alpha-NiS (P63/mmc)
functional: DFT (PBE)
density of states within about 0.2 eV of the Fermi level: 0.626 states/eV per atom
mean Fermi velocity: 3.529 10⁵ m/s

Mn₂Te₃ (R-3c), -0.8% (0001) biaxial strain
functional: WC
density of states within about 0.2 eV of the Fermi level: 0.742 states/eV per atom
largest spin moment on one atom: 2.691 μB

MnFe₂Ni₃ (Pmmm), -1.5% (100) biaxial strain
functional: DFT (PBEsol)
density of states within about 0.2 eV of the Fermi level: 1.081 states/eV per atom
spin polarisation near the Fermi level: 28.86 %
largest spin moment on one atom: 2.362 μB
energy relative to the unstrained cell: 7.130 meV/atom
mean in-plane stress, positive in tension: -7.163 GPa

CoZnAsBr (R3m), +2.4% (0001) biaxial strain
functional: DFT (PBEsol)
density of states within about 0.2 eV of the Fermi level: 0.421 states/eV per atom
mean Fermi velocity: 3.864 10⁵ m/s
energy relative to the unstrained cell: 5.064 meV/atom
mean in-plane stress, positive in tension: 1.747 GPa

TaC (tantalum carbide) (P6₃/mmc)
functional: DFT (PBE)
density of states within about 0.2 eV of the Fermi level: 0.413 states/eV per atom
mean Fermi velocity: 6.363 10⁵ m/s

GdAuIn (P-62m)
functional: DFT (PBEsol)
remark: doubtful
density of states within about 0.2 eV of the Fermi level: 0.504 states/eV per atom
spin polarisation near the Fermi level: -24.51 %

MgOsO₃ (R-3)
functional: DFT-LDA
density of states within about 0.2 eV of the Fermi level: 0.760 states/eV per atom
spin polarisation near the Fermi level: -0.84 %
largest spin moment on one atom: 0.051 μB

rock salt titanium carbide (Fm-3m), at p = 6 GPa
functional: DFT-LDA
density of states within about 0.2 eV of the Fermi level: 0.152 states/eV per atom
mean Fermi velocity: 5.563 10⁵ m/s

A15 vanadium-gallium, uniaxial ε_[001] = +2.25%, ε_⊥ = 0
functional: DFT (PBE)
density of states within about 0.2 eV of the Fermi level: 1.896 states/eV per atom
energy relative to the unstrained cell: 4.906 meV/atom
uniaxial stress, positive in tension: 4.724 GPa

Ge2SbGaTe5 (P3m1), +0.75% biaxial strain in the (0001) plane
functional: rev-vdW-DF2
density of states within about 0.2 eV of the Fermi level: 0.279 states/eV per atom
energy relative to the unstrained cell: 0.583 meV/atom
mean in-plane stress, positive in tension: 0.483 GPa

PtIrSi (F-43m)
functional: DFT-LDA
density of states within about 0.2 eV of the Fermi level: 0.297 states/eV per atom
mean Fermi velocity: 10.46 10⁵ m/s

ordered PtSb₀.₅As₀.₅ (P-6m2), +2% (0001) biaxial strain, out-of-plane dimension fixed
functional: DFT (PBEsol)
remark: doubtful: the average over energy may be far from the value at the Fermi level itself, and can even change the other way
density of states within about 0.2 eV of the Fermi level: 0.483 states/eV per atom

SnAs (tin arsenide) (Fm-3m), at the lattice parameters of SnSb
functional: PW91
density of states within about 0.2 eV of the Fermi level: 0.493 states/eV per atom
mean Fermi velocity: 10.96 10⁵ m/s

Ag2Cd (I4/mmm), -0.75% biaxial strain in the (001) plane
functional: DFT (PBEsol)
density of states within about 0.2 eV of the Fermi level: 0.285 states/eV per atom
energy relative to the unstrained cell: 0.846 meV/atom
mean in-plane stress, positive in tension: -0.785 GPa

rock-salt GeC (Fm-3m)
functional: GFN1-xTB (tight binding)
density of states within about 0.2 eV of the Fermi level: 0.469 states/eV per atom
mean Fermi velocity: 5.410 10⁵ m/s
shear modulus (Hill average): 106.6 GPa
Young's modulus (Hill average): 262.9 GPa
elastic constant C11: 291.3 GPa
elastic constant C12: 100.7 GPa

Ti₄CN₃ (C2/m)
functional: DFT (PBEsol)
density of states within about 0.2 eV of the Fermi level: 0.373 states/eV per atom